Crystal	Space group	Case	Method	Remark	Result
alpha-quartz SiO2	P3221	N_O-Hf_Si complex, charge +2, C1 symmetry	RPBE at r²SCAN's lattice	-	bond length N-O (at the defect) 1.341 Å
the gas-phase dissociation HfCl2(OtBu) → HfCl(OtBu) + Cl	-	-	PBE0-D3(BJ)//ωB97X-D3(BJ)	not checked against measurements; the spin-orbit correction may lower a closed shell slightly too much	bond dissociation energy at 0 K 5.27 eV
CH2N(CH)CHC adsorbed on Ni-terminated δ-Ni2Si(100) (axes b < a < c)	-	-	r²SCAN+rVV10//rev-vdW-DF2	the same calculation in rev-vdW-DF2 missed its lab check	formation energy (against CH4(g), NH3(g) and H2(g)) 6.99 eV
non-crystalline Al2O3 with 7.2 OH nm⁻², on which O-H* + WCl5 → O-WCl4* + HCl has taken place	-	H2 adsorbed, 1.11 nm² cell, gas at 10 Pa	transition-state theory on ωB97M-V//r²SCAN+rVV10	not checked against measurements; one patch of a glass that a learned potential made; the precursor's own reaction is doubtful; the slab has a lower form	log10 of the equilibrium fractional coverage by the intact molecule, ignoring reactions (250 °C) -9.2
clean W(110)	-	reaction Ru(EtCp)2 → Ru(EtCp)* + EtCp* (Ru(EtCp)2 = bis(ethylcyclopentadienyl)ruthenium), 1.13 nm² cell, gas at 10 Pa	transition-state theory on rev-vdW-DF2//r²SCAN+rVV10	this method missed its lab check on sticking probabilities; a higher saddle may lie on the way; crowded by its periodic images; the adsorbed molecule has a nearly broken bond; the product can fall back, so it assumes a further step that takes 1 s; with estimated vibrations	log10 of the net rate per site in s⁻¹, ignoring competing reactions (150 °C) -0.8; log10 of the net rate per site in s⁻¹, ignoring competing reactions (250 °C) -0.7; log10 of the net rate per site in s⁻¹, ignoring competing reactions (350 °C) -0.6; log10 of the net rate per site in s⁻¹, ignoring competing reactions (450 °C) -0.5
the gas-phase dissociative electron attachment e⁻ + Ru(CO)3(NMe3) → Ru(CO)2(NMe3)⁻ + CO	-	-	r²SCAN-D4//ωB97X-D3(BJ)	not checked against measurements	thermochemical threshold energy at 0 K 1.19 eV
Pt on free-standing 1L h-BN with an H-passivated single-ring hexavacancy, one H on each of its 6 edge atoms	-	-	HSE06+rVV10 on r²SCAN+rVV10 geometries	the same calculation in r2SCAN+rVV10 missed its lab check; a lower state that displaces an atom of the sheet isn't counted	binding energy (at its deepest site, against the free atom, positive if bound) 1.72 eV; energy relative to an adatom on the pristine sheet (at its deepest site) -0.16 eV
gas-phase reaction TiF4 + H2 → TiHF3 + HF	-	-	transition-state theory on r²SCAN-D4//PBE0-D3(BJ)	not checked against measurements; the saddle lies below the separated products	log10 of the rate per molecule in s⁻¹ under 100 Pa of the co-reactant (200 °C) -14.4; log10 of the rate per molecule in s⁻¹ under 100 Pa of the co-reactant (300 °C) -11.1; log10 of the rate per molecule in s⁻¹ under 100 Pa of the co-reactant (400 °C) -8.7
wurtzite-structure Zn0.67Mg0.33O with 8.33% of its cation sites occupied by Sr	-	stress-free, one quasi-random Zn28Mg16Sr4O48 cell	hybrid DFT (HSE06)	the same calculation in r2SCAN+rVV10 missed its lab check	optical permittivity perpendicular to c 3.32; optical permittivity along c 3.37
(2×1)-reconstructed Si(100) surface with each dimer atom capped by one H	-	surface Si atom (bonded to 3 Si, and to Al of the adsorbate; 0.1 Å above the adsorbate-free surface's top heavy atom) beside the adsorbed product of the step Si-H* + AlEt3 → Si-AlEt2* + C2H6, coverage 0.85 per nm²	r²SCAN on r²SCAN+rVV10 geometries	the product may have lower forms	Bader charge of Si (ground state) -0.44 e; Bader charge of Si (with the core hole, counting its charge) -1.55 e
amorphous In-Ga-Zn-O (In:Ga:Zn = 10:1:1)	-	In atom (bonded to 6 O; to 5 O without the defect; 2.94 Å from the defect) at an O vacancy holding two H (charge +2; as one H on metal and a hydroxyl; the missing O was bonded to 3 In and 1 Zn; nearest metals In at 1.9 Å, In at 2.3 Å, Zn at 2.6 Å, In at 2.8 Å and In at 3.4 Å)	DFT (r2SCAN)	such values missed their lab check, which had only other elements; a learned potential made the glass	quadrupole coupling C_Q of ¹¹⁵In -219 MHz; field-gradient asymmetry η 0.51
amorphous InGaZnO4 (cooled at 270 K/ps)	-	O atom (bonded to 3 In and 1 Ga; 2.98 Å from the defect) at an O vacancy holding two H (charge 0; as two H on metals; the missing O was bonded to 2 In, 1 Ga and 1 Zn; nearest metals Ga at 1.8 Å, In at 2.2 Å, In at 2.3 Å, Zn at 2.3 Å and In at 3.6 Å)	HSE06 on r²SCAN geometries	such values missed their lab check; a learned potential made the glass	quadrupole coupling C_Q of ¹⁷O -1.93 MHz
gas-phase reaction between TiCl4 and atomic H yielding TiCl3 and HCl by abstraction	-	-	CCSD(T)//ωB97X-D3(BJ)	the same calculation in ωB97M-V missed its lab check on activation energies; its basis overbinds saddles with such heavy atoms, so the barrier is probably too low	activation enthalpy at 298 K (from separated reactants, doublet path) 34.3 kJ/mol
the reaction cyclo[C(CH2CH3)(O)CCHCHCHCH]* + O* → cyclo[C(CH2CH3)(O)CCCHCHCH]* + OH* on Mo(321)	-	-	rev-vdW-DF2	this method missed its lab check	activation barrier from the separately adsorbed reactants 1.28 eV
the gas-phase ligand exchange SiBr4 + BH3 → SiHBr3 + BH2Br	-	-	transition-state theory with Eckart tunneling on r²SCAN-D4//ωB97X-D3(BJ)	not checked against measurements	log10 of the rate constant in cm³ molecule⁻¹ s⁻¹ (100 °C, high-pressure limit) -19.4; log10 of the rate constant in cm³ molecule⁻¹ s⁻¹ (200 °C, high-pressure limit) -18.0; log10 of the rate constant in cm³ molecule⁻¹ s⁻¹ (300 °C, high-pressure limit) -17.0; log10 of the rate constant in cm³ molecule⁻¹ s⁻¹ (400 °C, high-pressure limit) -16.4
non-crystalline In-Ga oxide of metal composition In:Ga = 2:1	-	O atom (bonded to 3 In; 1.54 Å from the defect) at an O vacancy holding two H (charge +2; as one H on metal and a hydroxyl; the missing O was bonded to 3 In and 1 Ga; nearest metals In at 2.1 Å, Ga at 2.1 Å, In at 2.4 Å, In at 2.6 Å and In at 3.3 Å)	HSE06 on r²SCAN geometries	such values missed their lab check; a learned potential made the glass	quadrupole coupling C_Q of ¹⁷O -3.06 MHz
amorphous In-Ga-Zn-O (In:Ga:Zn = 2:1:2)	-	O atom (bonded to 1 In and 3 Zn; 2.37 Å from the defect) at an O vacancy (charge +2; the missing O was bonded to 2 In and 2 Zn; nearest metals Zn at 1.8 Å, In at 2.3 Å, Zn at 2.9 Å, In at 2.9 Å and Zn at 3.2 Å)	DFT (r2SCAN)	such values missed their lab check; a learned potential made the glass	quadrupole coupling C_Q of ¹⁷O -2.01 MHz; field-gradient asymmetry η 0.63
gas-phase reaction Mg(NMe2)2 → MgH(NMe2) + MeN=CH2	-	-	transition-state theory on PBE0-D3(BJ)	not checked against measurements; the saddle lies below the separated products	log10 of the high-pressure rate constant in s⁻¹ (200 °C) 0.4; log10 of the high-pressure rate constant in s⁻¹ (300 °C) 2.7; log10 of the high-pressure rate constant in s⁻¹ (400 °C) 4.4
clean Cu(111)	-	reaction SiMe2(tBu)(NMe2) → SiMe2(tBu)* + NMe2* (SiMe2(tBu)(NMe2) = (tert-butyl)(dimethylamino)dimethylsilane), 0.88 nm² cell	r²SCAN+rVV10	this method missed its lab check on barriers	activation barrier (from the adsorbed state) 2.05 eV; transition-state energy (relative to the separated reactants) 1.16 eV
gas-phase reaction Ir(tfac)3 → Ir(tfac)2 + tfac	-	tfac: trifluoroacetylacetonato	a collision-limit estimate on ωB97M-V//PBE0-D3(BJ)	not checked against measurements	log10 of an upper bound on the high-pressure rate constant in s⁻¹ (200 °C) -14.1; log10 of an upper bound on the high-pressure rate constant in s⁻¹ (300 °C) -7.8; log10 of an upper bound on the high-pressure rate constant in s⁻¹ (400 °C) -3.4
amorphous HfSiO4	-	one He atom, at one cell's bottleneck, in a ring of 2 Hf, 4 Si and 6 O atoms, centred 1.93 Å from the nearest atom of the undisturbed glass, closest contact He to O 2.18 Å	r²SCAN+rVV10	a learned potential made the glass	length of the hop over the barrier 5.7 Å; largest net move of an atom of the glass in the hop over the barrier 0.1 Å; barrier of that single hop from its shallower side (at coarser settings) 0.39 eV; barrier of that single hop from its deeper side (at coarser settings) 0.52 eV
gaseous InCl(NH2)2	-	name: diamidochloroindium	ωB97M-V//ωB97X-D3(BJ)	-	N 2p share of the orbital emptied by vertical ionization 96 %; root-mean-square radius of the orbital emptied by vertical ionization 2.1 Å
CHCHC(CC)CHCHCC adsorbed on Ru(0001)	-	-	optB88-vdW//rev-vdW-DF2	the same calculation in rev-vdW-DF2 missed its lab check	formation energy (against CH4(g) and H2(g)) 9.94 eV
amorphous In-Ga-Zn-O (In:Ga:Zn = 3:1:2)	-	In atom (bonded to 5 O at 2.08 to 2.23 Å), defect-free, quenched sample 4	DFT (r2SCAN)	such values missed their lab check, which had only other elements; a learned potential made the glass; the sign means little, as η is near 1	quadrupole coupling C_Q of ¹¹⁵In -142 MHz; field-gradient asymmetry η 0.93